First-principles data

Compound & System & Theory & Remark & Result \\
\hline
bare W(110) slab & reaction C2H3O2* → CH3* + CO2 at a full inhibitor layer of acetic acid (bound by AcOH → C2H3O2* + ½ H2; 7.4 per nm²), 1.48 nm² cell & RPBE//r²SCAN+rVV10 & r2SCAN+rVV10 missed its lab check on layers' densities and losses & reaction energy to the adsorbed products 3.38 eV; ΔE_rxn to the separated products 1.40 eV; energy required to desorb the gaseous product -1.97 eV \\
the reaction MoCpCl2* → MoCl2* + (Cp)* on Mo(110) & - & r²SCAN+rVV10//rev-vdW-DF2 & this method puts whole depositions too far uphill & energy change of the surface reaction, each species adsorbed on its own -0.42 eV \\
reaction IrCp(CO)2* + O* → IrCp(CO)* + CO2* on Ir(111) & - & RPBE//rev-vdW-DF2 & this method puts whole depositions too far uphill & energy change of the surface reaction, each species adsorbed on its own -0.52 eV \\
reaction Ru(dmpd)* → Ru* + dmpd* on Ru(10-15) & dmpd: 2,4-dimethylpentadienyl & rev-vdW-DF2 & this method puts whole depositions too far uphill & energy change of the surface reaction, each species adsorbed on its own -0.26 eV \\
H-transfer step from adsorbed CH₃OH to the Pt(111) surface, CH₃OH* → CH₂OH* + H* & - & r²SCAN+rVV10//rev-vdW-DF2 & not checked against measurements & energy change of the surface reaction, each species adsorbed on its own -0.37 eV \\
bare Cu(111) & reaction [C6H6N]* + Hf(OiPr)4 → OiPr* + [C6H6N]Hf(OiPr)3 (Hf(OiPr)4 = tetraisopropoxohafnium) at a full inhibitor layer of aniline (bound by aniline → C6H6N* + ½ H2; 5.4 per nm²), 1.48 nm² cell & optB88-vdW//r²SCAN+rVV10 & not checked against measurements; a surface atom is drawn up, over an unknown barrier & energy of the adsorbed products relative to the separated reactants 0.11 eV; net reaction energy with reactants and products at infinite separation 2.13 eV \\
(0001) surface of β-Si₃N₄ with 6.0 NH₂ nm⁻² and 6.0 NH nm⁻² & etch step (*N)2(*NH)SiF + CH2F2(g) → (*N)2SiF2 + *NH(CH2F) (CH2F2 breaking the Si-N back bond (to *NH)), 1.50 nm² cell & HSE06-D3(BJ)//r²SCAN+rVV10 & not checked against measurements; other bonds change too & energy of reaction, separated reactants to product 1.85 eV; E_rxn at the lowest-energy site found, separated reactants → product 2.02 eV \\
decomposition of adsorbed CH₂NC to adsorbed CH₂ and adsorbed CN on Co/Si-terminated CoSi(100) & - & r²SCAN+rVV10//rev-vdW-DF2 & not checked against measurements; the slab's lower magnetic state isn't used & energy change of the surface reaction, each species adsorbed on its own -0.08 eV \\
α-cristobalite SiO₂(101) terminated by 4.9 non-geminal single silanol groups per nm² & reaction O-Mg(C5H5)* + NH3 → O-Mg(NH2)* + CpH (co-reactant's ligand exchange; following O-H* + MgCp2 → O-Mg(C5H5)* + CpH; the grafted Mg is bonded to one O and one OH of the surface), 1.63 nm² cell & ωB97M-V//r²SCAN+rVV10 & not checked against measurements; other bonds change too & net reaction energy including product desorption, from separated reactants to separated products -0.63 eV; reaction energy excluding product desorption (separated reactants to adsorbed products) -1.24 eV; energy of desorption of the gaseous product 0.61 eV \\
Al(C₂H₅)F* → Al(C₂H₅)* + F* on the Al-terminated Al₃Ti(110) surface & - & RPBE//rev-vdW-DF2 & this method puts whole depositions too far uphill & energy change of the surface reaction, each species adsorbed on its own 0.38 eV \\
hydroxylated (0001) surface of wurtzite-type ZnO, bearing 5.6 bridging OH groups per square nanometre & reaction O-H* + WF6 → O-WF5* + HF (first ligand exchange), 1.08 nm² cell & rev-vdW-DF2//r²SCAN+rVV10 & not checked against measurements; the polar slab has an unscreened field & net reaction energy including product desorption, from separated reactants to separated products -1.29 eV; E(separated products, best site found) − E(separated reactants) -1.47 eV; reaction energy excluding product desorption (separated reactants to adsorbed products) -1.98 eV; energy of desorption of the gaseous product 0.69 eV \\
Si(100)-(2×1):F with one F per dimer atom & etch step F2(g) → F (on a further Si) + F (on the site's neighbour Si), with the surface's As-Si and Si-Si parted (the first reaction of F2 near the Si-Si back bond of (*Si)2(*SiF)SiF; doped with As; As in place of a subsurface Si, two bonds from the site), 1.18 nm² cell & r²SCAN+rVV10 & not checked against measurements; a state is metallic, and so sensitive to the k-mesh; for very heavy doping, and the dopant's effect is uncertain by about 0.1 eV & relative energy of the product (separated reactants = 0) -7.51 eV \\
step Al(C₂H₅)* + H* ⟶ C₂H₆* + Al* on the mixed Al/Co-terminated CoAl(110) slab & - & r²SCAN+rVV10//rev-vdW-DF2 & this method puts whole depositions too far uphill; the slab's lower magnetic state isn't used & energy change of the surface reaction, each species adsorbed on its own 1.03 eV \\
elementary step CH₂CHCO* + O* → CHCHCO* + OH* on Rh(111) & - & rev-vdW-DF2 & not checked against measurements & energy change of the surface reaction, each species adsorbed on its own 0.27 eV \\
splitting of chemisorbed SiFN(CH₃)₂ into adsorbed SiN(CH₃)₂ and a fluorine adatom on Si-terminated WSi₂(112) with the tetragonal structure & - & r²SCAN+rVV10//rev-vdW-DF2 & not checked against measurements & energy change of the surface reaction, each species adsorbed on its own -0.12 eV \\
reaction Si3H8* + Br* → SiH3SiH2SiH2* + HBr* on Si-terminated ZrSi2(021) (axes c < a < b) & - & optB88-vdW//rev-vdW-DF2 & not checked against measurements; a pose with a barely broken bond is lower & energy change of the surface reaction, each species adsorbed on its own 0.67 eV \\
reaction cyclo[C(CH2CH3)CH2CH2CH2CH]* → cyclo[C(CH2CH3)CH2CH2CHCH]* + H* on Ni/Si-terminated NiSi(010) (axes b < a < c) & - & optB88-vdW//rev-vdW-DF2 & not checked against measurements & energy change of the surface reaction, each species adsorbed on its own 0.32 eV \\
dissociation of adsorbed Mo(NH)(PF₃) into adsorbed MoN(PF₃) and H on Mo/N-terminated β-Mo₂N(001) & - & optB88-vdW//rev-vdW-DF2 & this method puts whole depositions too far uphill & energy change of the surface reaction, each species adsorbed on its own 0.30 eV \\
CH₃OH(ads) → CH₃O(ads) + H(ads) on Si-terminated C54-phase TiSi₂(111) & - & r²SCAN+rVV10//rev-vdW-DF2 & not checked against measurements & energy change of the surface reaction, each species adsorbed on its own -0.86 eV \\
a-Al₂O₃ with a surface OH coverage of 7.2 per nm² & reaction [C2H5O]* + HfCl4 → Cl* + [C2H5O]HfCl3 at a full inhibitor layer of ethanol (bound by EtOH + OH* → C2H5O* + H2O; 5.4 per nm²), less one molecule per cell,, 1.11 nm² cell & rev-vdW-DF2//r²SCAN+rVV10 & not checked against measurements; one patch of a glass that a learned potential made; the slab has a lower form & net reaction energy with reactants and products at infinite separation 0.25 eV \\
dissociation of CH₂N* into HCN* and H* on Si-terminated hexagonal MoSi₂(101̄1) & - & optB88-vdW//rev-vdW-DF2 & not checked against measurements & energy change of the surface reaction, each species adsorbed on its own -0.16 eV \\
the reaction AlClF2* → AlClF* + F* on Al-terminated RuAl(100) & - & RPBE//rev-vdW-DF2 & this method puts whole depositions too far uphill & energy change of the surface reaction, each species adsorbed on its own 0.70 eV \\
bare monoclinic ZrO2(-111) & etch step *Zr + *OH + HCl(g) → *Zr-Cl + H2O(g) (HCl turning OH into H2O; once the site has reacted with 1 HCl), 1.33 nm² cell & rev-vdW-DF2//r²SCAN+rVV10 & not checked against measurements; other bonds change too & reaction energy ΔE = E(separated products) − E(separated reactants) -0.24 eV; best-site net reaction energy including product desorption, relative to the separated reactants -0.30 eV; ΔE_des of the gaseous product 0.56 eV \\
H-terminated Si₀.₅Ge₀.₅(100)-(2×1) with one H per dimer atom & etch step F2(g) → F (on the site's neighbour Ge) + F (on the site's neighbour Ge), with the surface's Ge-Ge parted (the first reaction of F2 near the Si-Ge back bond of (*Ge)(*GeH)(*Si)SiH), at a site with one Si that starts bonded to H at 1.49, Si at 2.36, Ge at 2.40 and Ge at 2.45 Å, 1.22 nm² cell & rev-vdW-DF2//r²SCAN+rVV10 & not checked against measurements; one random arrangement of the alloy & relative energy of the product (separated reactants = 0) -4.31 eV \\
bond scission of adsorbed CHOH that gives CH* and OH* on the Si-terminated (110) surface of Mo₅Si₃ & - & RPBE//rev-vdW-DF2 & not checked against measurements & energy change of the surface reaction, each species adsorbed on its own -1.49 eV \\
bond scission of adsorbed Al(CH₃)₂ that gives Al(CH₃)* and CH₃* on the Al-terminated (110) surface of Al₃Ta & - & r²SCAN+rVV10//rev-vdW-DF2 & this method puts whole depositions too far uphill & energy change of the surface reaction, each species adsorbed on its own 0.37 eV \\
GaN(0001) surface with hydrogen adatoms & reaction H(g) + H* → H2(g) (abstraction by a radical) at a surface Ga atom, H on three top atoms in four, 1.05 nm² cell & r²SCAN+rVV10 & not checked against measurements & net reaction energy including product desorption, from separated reactants to separated products -1.10 eV; reaction energy excluding product desorption (separated reactants to adsorbed products) -1.34 eV; energy of desorption of the gaseous product 0.24 eV \\
surface dissociation step CHC* + * → C2* + H* on Hf/N-terminated HfN(100) & - & rev-vdW-DF2 & not checked against measurements; the program warned about an electronic state & energy change of the surface reaction, each species adsorbed on its own 0.43 eV \\
Ta(NH₂)Br₂* decomposition to TaBr₂* and NH₂* over the N-terminated (101̄1) facet of epsilon-TaN & - & r²SCAN+rVV10//rev-vdW-DF2 & this method puts whole depositions too far uphill & energy change of the surface reaction, each species adsorbed on its own -0.27 eV \\
amorphous SiBCN with 8% H (modelled as Si28B24N54C8H10) & reaction Si-N + H2 → Si-H + H-N of one molecule with one Si-N bond, lowest found in a search over such bonds & r²SCAN on r²SCAN+rVV10 geometries & the same calculation in r2SCAN+rVV10 missed its lab check on reaction energies; the glass is a bond-switching model; this glass's gap and easiest reactions may be those of defects & energy of reaction from the separated gas molecule and glass, negative when energetically favored -1.70 eV \\
otherwise H-covered diamond(001)-2×1 & reaction Cl* + H* → HCl(g) (recombinative desorption) at the two atoms of one dimer (C-Cl and C-H), 1.01 nm² cell & HSE06-D3(BJ)//r²SCAN+rVV10 with a CCSD(T) cluster correction & not checked against measurements & ΔE_rxn (separated products) 3.09 eV \\
surface dissociation step AlF₂I* + * → AlFI* + F* on Al/Ni-terminated NiAl(110) & - & r²SCAN+rVV10//rev-vdW-DF2 & this method puts whole depositions too far uphill; a bond is so stretched that an adsorbate may be little more than its pieces & energy change of the surface reaction, each species adsorbed on its own 0.99 eV \\